{"compound": "SrLaScO4", "space_group": "Cmc21, No. 36", "system": "holes", "method": "r2SCAN + spin-orbit coupling", "thermoelectric power at 300 K and a carrier density of 1e+18 cm⁻³ [μV/K]": 603, "thermoelectric power at 300 K and a carrier density of 1e+19 cm⁻³ [μV/K]": 406, "thermoelectric power at 300 K and a carrier density of 1e+20 cm⁻³ [μV/K]": 218, "thermoelectric power at 300 K and a carrier density of 1e+21 cm⁻³ [μV/K]": 98}
{"compound": "La2B4O9", "space_group": "P-1", "system": "holes", "method": "HSE06 + spin-orbit coupling", "remark": "The holes are so heavy that they may hop rather than move in bands, which the calculation assumes", "thermoelectric power at 300 K and a carrier density of 1e+18 cm⁻³ [μV/K]": 739, "thermoelectric power at 300 K and a carrier density of 1e+19 cm⁻³ [μV/K]": 540, "thermoelectric power at 300 K and a carrier density of 1e+20 cm⁻³ [μV/K]": 341, "thermoelectric power at 300 K and a carrier density of 1e+21 cm⁻³ [μV/K]": 138}
{"compound": "ordered CdSn0.5Ge0.5P2", "space_group": "I-4, No. 82", "system": "holes", "method": "HSE06 + spin-orbit coupling", "thermoelectric power at 300 K and a carrier density of 1e+18 cm⁻³ [μV/K]": 443, "thermoelectric power at 300 K and a carrier density of 1e+19 cm⁻³ [μV/K]": 265, "thermoelectric power at 300 K and a carrier density of 1e+20 cm⁻³ [μV/K]": 133, "thermoelectric power at 300 K and a carrier density of 1e+21 cm⁻³ [μV/K]": 49}
{"compound": "YP7", "space_group": "P21/c", "system": "electrons", "method": "HSE06 + spin-orbit coupling", "thermoelectric power at 300 K and a carrier density of 1e+18 cm⁻³ [μV/K]": -561, "thermoelectric power at 300 K and a carrier density of 1e+19 cm⁻³ [μV/K]": -362, "thermoelectric power at 300 K and a carrier density of 1e+20 cm⁻³ [μV/K]": -169, "thermoelectric power at 300 K and a carrier density of 1e+21 cm⁻³ [μV/K]": -40}
{"compound": "ThB6", "space_group": "Pm-3m, No. 221", "system": "n-type carriers", "method": "r2SCAN + spin-orbit coupling", "remark": "The undoped crystal's own electrons and holes change the coefficient by 10 μV/K or more up to 10²¹ per cm³ at 300 K, up to 10²¹ at 600 K and up to 10²¹ at 900 K, and the second set's often at heavier doping and lower temperature too. Those values hang on the overlap, and on giving electrons and holes the same relaxation time. r2SCAN can close a real gap", "thermoelectric power at 300 K and a carrier density of 1e+18 cm⁻³ [μV/K]": -1, "thermoelectric power at 300 K and a carrier density of 1e+19 cm⁻³ [μV/K]": -1, "thermoelectric power at 300 K and a carrier density of 1e+20 cm⁻³ [μV/K]": -1, "thermoelectric power at 300 K and a carrier density of 1e+21 cm⁻³ [μV/K]": -1}
{"compound": "AgZn2AlS4", "space_group": "I-42m, No. 121", "system": "n-type carriers", "method": "HSE06 + spin-orbit coupling", "thermoelectric power at 300 K and a carrier density of 1e+18 cm⁻³ [μV/K]": -300, "thermoelectric power at 300 K and a carrier density of 1e+19 cm⁻³ [μV/K]": -126, "thermoelectric power at 300 K and a carrier density of 1e+20 cm⁻³ [μV/K]": -33}
{"compound": "Ba2SrIn2As4", "space_group": "C2/m", "system": "electrons", "method": "HSE06 + spin-orbit coupling", "thermoelectric power at 300 K and a carrier density of 1e+18 cm⁻³ [μV/K]": -420, "thermoelectric power at 300 K and a carrier density of 1e+19 cm⁻³ [μV/K]": -238, "thermoelectric power at 300 K and a carrier density of 1e+20 cm⁻³ [μV/K]": -106, "thermoelectric power at 300 K and a carrier density of 1e+21 cm⁻³ [μV/K]": -13}
{"compound": "Ba3Ge2B6O16", "space_group": "P-1, No. 2", "system": "n-type carriers", "method": "HSE06 + spin-orbit coupling", "thermoelectric power at 300 K and a carrier density of 1e+18 cm⁻³ [μV/K]": -430, "thermoelectric power at 300 K and a carrier density of 1e+19 cm⁻³ [μV/K]": -237, "thermoelectric power at 300 K and a carrier density of 1e+20 cm⁻³ [μV/K]": -83, "thermoelectric power at 300 K and a carrier density of 1e+21 cm⁻³ [μV/K]": -16}
{"compound": "Sr2Al2O5", "space_group": "Ima2, No. 46", "system": "holes", "method": "r2SCAN + spin-orbit coupling", "thermoelectric power at 300 K and a carrier density of 1e+18 cm⁻³ [μV/K]": 600, "thermoelectric power at 300 K and a carrier density of 1e+19 cm⁻³ [μV/K]": 402, "thermoelectric power at 300 K and a carrier density of 1e+20 cm⁻³ [μV/K]": 205, "thermoelectric power at 300 K and a carrier density of 1e+21 cm⁻³ [μV/K]": 45}
{"compound": "Tl2ZrS3", "space_group": "P21/m, No. 11", "system": "holes", "method": "r2SCAN + spin-orbit coupling", "remark": "The undoped crystal's own electrons and holes change the coefficient by 10 μV/K or more up to 10¹⁸ per cm³ at 900 K, and the second set's often at heavier doping and lower temperature too. Those values hang on the gap, and on giving electrons and holes the same relaxation time. r2SCAN usually makes a gap too narrow. HSE06 gives these bands a gap of 1.31 eV", "thermoelectric power at 300 K and a carrier density of 1e+18 cm⁻³ [μV/K]": 423, "thermoelectric power at 300 K and a carrier density of 1e+19 cm⁻³ [μV/K]": 231, "thermoelectric power at 300 K and a carrier density of 1e+20 cm⁻³ [μV/K]": 76, "thermoelectric power at 300 K and a carrier density of 1e+21 cm⁻³ [μV/K]": 19}
{"compound": "Zr3Ni4Bi2Sb2", "space_group": "I-42m, No. 121", "system": "holes", "method": "HSE06 + spin-orbit coupling", "thermoelectric power at 300 K and a carrier density of 1e+18 cm⁻³ [μV/K]": 530, "thermoelectric power at 300 K and a carrier density of 1e+19 cm⁻³ [μV/K]": 332, "thermoelectric power at 300 K and a carrier density of 1e+20 cm⁻³ [μV/K]": 140, "thermoelectric power at 300 K and a carrier density of 1e+21 cm⁻³ [μV/K]": 42}
{"compound": "AgTiO(AsO4)", "space_group": "C2/c, No. 15", "system": "n-type carriers", "method": "HSE06 + spin-orbit coupling", "thermoelectric power at 300 K and a carrier density of 1e+18 cm⁻³ [μV/K]": -537, "thermoelectric power at 300 K and a carrier density of 1e+19 cm⁻³ [μV/K]": -342, "thermoelectric power at 300 K and a carrier density of 1e+20 cm⁻³ [μV/K]": -173, "thermoelectric power at 300 K and a carrier density of 1e+21 cm⁻³ [μV/K]": -79}
{"compound": "ZnBeS2", "space_group": "Pmc21, No. 26", "system": "n-type carriers", "method": "r2SCAN + spin-orbit coupling", "thermoelectric power at 300 K and a carrier density of 1e+18 cm⁻³ [μV/K]": -490, "thermoelectric power at 300 K and a carrier density of 1e+19 cm⁻³ [μV/K]": -297, "thermoelectric power at 300 K and a carrier density of 1e+20 cm⁻³ [μV/K]": -128, "thermoelectric power at 300 K and a carrier density of 1e+21 cm⁻³ [μV/K]": -51}
{"compound": "PtSiS", "space_group": "Pca21, No. 29", "system": "n-type carriers", "method": "HSE06 + spin-orbit coupling", "thermoelectric power at 300 K and a carrier density of 1e+18 cm⁻³ [μV/K]": -413, "thermoelectric power at 300 K and a carrier density of 1e+19 cm⁻³ [μV/K]": -229, "thermoelectric power at 300 K and a carrier density of 1e+20 cm⁻³ [μV/K]": -96, "thermoelectric power at 300 K and a carrier density of 1e+21 cm⁻³ [μV/K]": -33}
{"compound": "TlCu2TaS4", "space_group": "Ama2", "system": "holes", "method": "r2SCAN + spin-orbit coupling", "thermoelectric power at 300 K and a carrier density of 1e+18 cm⁻³ [μV/K]": 643, "thermoelectric power at 300 K and a carrier density of 1e+19 cm⁻³ [μV/K]": 446, "thermoelectric power at 300 K and a carrier density of 1e+20 cm⁻³ [μV/K]": 257, "thermoelectric power at 300 K and a carrier density of 1e+21 cm⁻³ [μV/K]": 89}
{"compound": "GaVO4", "space_group": "I-4", "system": "electrons", "method": "r2SCAN + spin-orbit coupling", "thermoelectric power at 300 K and a carrier density of 1e+18 cm⁻³ [μV/K]": -589, "thermoelectric power at 300 K and a carrier density of 1e+19 cm⁻³ [μV/K]": -392, "thermoelectric power at 300 K and a carrier density of 1e+20 cm⁻³ [μV/K]": -202, "thermoelectric power at 300 K and a carrier density of 1e+21 cm⁻³ [μV/K]": -64}
{"compound": "Ag2AlBS4", "space_group": "I-4, No. 82", "system": "holes", "method": "HSE06 + spin-orbit coupling", "thermoelectric power at 300 K and a carrier density of 1e+18 cm⁻³ [μV/K]": 611, "thermoelectric power at 300 K and a carrier density of 1e+19 cm⁻³ [μV/K]": 414, "thermoelectric power at 300 K and a carrier density of 1e+20 cm⁻³ [μV/K]": 228, "thermoelectric power at 300 K and a carrier density of 1e+21 cm⁻³ [μV/K]": 100}
{"compound": "AlNbO4", "space_group": "P2/c, No. 13", "system": "holes", "method": "HSE06 + spin-orbit coupling", "thermoelectric power at 300 K and a carrier density of 1e+18 cm⁻³ [μV/K]": 689, "thermoelectric power at 300 K and a carrier density of 1e+19 cm⁻³ [μV/K]": 491, "thermoelectric power at 300 K and a carrier density of 1e+20 cm⁻³ [μV/K]": 298, "thermoelectric power at 300 K and a carrier density of 1e+21 cm⁻³ [μV/K]": 128}
{"compound": "Li2SnSe3", "space_group": "Cc, No. 9", "system": "n-type carriers", "method": "HSE06 + spin-orbit coupling", "thermoelectric power at 300 K and a carrier density of 1e+18 cm⁻³ [μV/K]": -362, "thermoelectric power at 300 K and a carrier density of 1e+19 cm⁻³ [μV/K]": -178, "thermoelectric power at 300 K and a carrier density of 1e+20 cm⁻³ [μV/K]": -62, "thermoelectric power at 300 K and a carrier density of 1e+21 cm⁻³ [μV/K]": -43}
{"compound": "Na3LiP2O7", "space_group": "C2221, No. 20", "system": "n-type carriers", "method": "r2SCAN + spin-orbit coupling", "thermoelectric power at 300 K and a carrier density of 1e+18 cm⁻³ [μV/K]": -411, "thermoelectric power at 300 K and a carrier density of 1e+19 cm⁻³ [μV/K]": -219, "thermoelectric power at 300 K and a carrier density of 1e+20 cm⁻³ [μV/K]": -67}
{"compound": "CuGe2P3", "space_group": "Cc", "system": "electrons", "method": "HSE06 + spin-orbit coupling", "thermoelectric power at 300 K and a carrier density of 1e+18 cm⁻³ [μV/K]": -362, "thermoelectric power at 300 K and a carrier density of 1e+19 cm⁻³ [μV/K]": -181, "thermoelectric power at 300 K and a carrier density of 1e+20 cm⁻³ [μV/K]": -57, "thermoelectric power at 300 K and a carrier density of 1e+21 cm⁻³ [μV/K]": -38}
{"compound": "Rb2CrO4", "space_group": "Pnma", "system": "electrons", "method": "HSE06 + spin-orbit coupling", "remark": "The electrons are so heavy that they may hop rather than move in bands, which the calculation assumes", "thermoelectric power at 300 K and a carrier density of 1e+18 cm⁻³ [μV/K]": -738, "thermoelectric power at 300 K and a carrier density of 1e+19 cm⁻³ [μV/K]": -539, "thermoelectric power at 300 K and a carrier density of 1e+20 cm⁻³ [μV/K]": -343, "thermoelectric power at 300 K and a carrier density of 1e+21 cm⁻³ [μV/K]": -157}
{"compound": "Ba3Y(BO3)3", "space_group": "R-3, No. 148", "system": "n-type carriers", "method": "r2SCAN + spin-orbit coupling", "thermoelectric power at 300 K and a carrier density of 1e+18 cm⁻³ [μV/K]": -618, "thermoelectric power at 300 K and a carrier density of 1e+19 cm⁻³ [μV/K]": -420, "thermoelectric power at 300 K and a carrier density of 1e+20 cm⁻³ [μV/K]": -229, "thermoelectric power at 300 K and a carrier density of 1e+21 cm⁻³ [μV/K]": -75}
{"compound": "TaO2F", "space_group": "Imma", "system": "electrons", "method": "HSE06 + spin-orbit coupling", "thermoelectric power at 300 K and a carrier density of 1e+18 cm⁻³ [μV/K]": -468, "thermoelectric power at 300 K and a carrier density of 1e+19 cm⁻³ [μV/K]": -279, "thermoelectric power at 300 K and a carrier density of 1e+20 cm⁻³ [μV/K]": -142, "thermoelectric power at 300 K and a carrier density of 1e+21 cm⁻³ [μV/K]": -67}
{"compound": "ordered Sn0.25Ge0.75S", "space_group": "Pm, No. 6", "system": "holes", "method": "HSE06 + spin-orbit coupling", "thermoelectric power at 300 K and a carrier density of 1e+18 cm⁻³ [μV/K]": 561, "thermoelectric power at 300 K and a carrier density of 1e+19 cm⁻³ [μV/K]": 365, "thermoelectric power at 300 K and a carrier density of 1e+20 cm⁻³ [μV/K]": 184, "thermoelectric power at 300 K and a carrier density of 1e+21 cm⁻³ [μV/K]": 62}
{"compound": "tarbuttite (Zn2(PO4)(OH))", "system": "n-type carriers", "method": "HSE06 + spin-orbit coupling", "thermoelectric power at 300 K and a carrier density of 1e+18 cm⁻³ [μV/K]": -385, "thermoelectric power at 300 K and a carrier density of 1e+19 cm⁻³ [μV/K]": -196, "thermoelectric power at 300 K and a carrier density of 1e+20 cm⁻³ [μV/K]": -60}
{"compound": "TeSO5", "space_group": "P-1, No. 2", "system": "n-type carriers", "method": "r2SCAN + spin-orbit coupling", "remark": "The electrons are so heavy that they may hop rather than move in bands, which the calculation assumes", "thermoelectric power at 300 K and a carrier density of 1e+18 cm⁻³ [μV/K]": -682, "thermoelectric power at 300 K and a carrier density of 1e+19 cm⁻³ [μV/K]": -483, "thermoelectric power at 300 K and a carrier density of 1e+20 cm⁻³ [μV/K]": -284, "thermoelectric power at 300 K and a carrier density of 1e+21 cm⁻³ [μV/K]": -81}
{"compound": "Ca4NF5", "space_group": "Immm, No. 71", "system": "holes", "method": "HSE06 + spin-orbit coupling", "thermoelectric power at 300 K and a carrier density of 1e+18 cm⁻³ [μV/K]": 680, "thermoelectric power at 300 K and a carrier density of 1e+19 cm⁻³ [μV/K]": 482, "thermoelectric power at 300 K and a carrier density of 1e+20 cm⁻³ [μV/K]": 287, "thermoelectric power at 300 K and a carrier density of 1e+21 cm⁻³ [μV/K]": 116}
{"compound": "BaGa4O7", "space_group": "C2/c", "system": "electrons", "method": "HSE06 + spin-orbit coupling", "thermoelectric power at 300 K and a carrier density of 1e+18 cm⁻³ [μV/K]": -369, "thermoelectric power at 300 K and a carrier density of 1e+19 cm⁻³ [μV/K]": -182, "thermoelectric power at 300 K and a carrier density of 1e+20 cm⁻³ [μV/K]": -53}
{"compound": "MgIn2O4", "space_group": "P4122", "system": "electrons", "method": "HSE06 + spin-orbit coupling", "thermoelectric power at 300 K and a carrier density of 1e+18 cm⁻³ [μV/K]": -323, "thermoelectric power at 300 K and a carrier density of 1e+19 cm⁻³ [μV/K]": -143, "thermoelectric power at 300 K and a carrier density of 1e+20 cm⁻³ [μV/K]": -39}
{"compound": "rooseveltite (BiAsO4)", "system": "n-type carriers", "method": "HSE06 + spin-orbit coupling", "thermoelectric power at 300 K and a carrier density of 1e+18 cm⁻³ [μV/K]": -567, "thermoelectric power at 300 K and a carrier density of 1e+19 cm⁻³ [μV/K]": -370, "thermoelectric power at 300 K and a carrier density of 1e+20 cm⁻³ [μV/K]": -186, "thermoelectric power at 300 K and a carrier density of 1e+21 cm⁻³ [μV/K]": -61}
{"compound": "Li2O2", "space_group": "P-6m2, No. 187", "system": "n-type carriers", "method": "r2SCAN + spin-orbit coupling", "thermoelectric power at 300 K and a carrier density of 1e+18 cm⁻³ [μV/K]": -559, "thermoelectric power at 300 K and a carrier density of 1e+19 cm⁻³ [μV/K]": -362, "thermoelectric power at 300 K and a carrier density of 1e+20 cm⁻³ [μV/K]": -178, "thermoelectric power at 300 K and a carrier density of 1e+21 cm⁻³ [μV/K]": -61}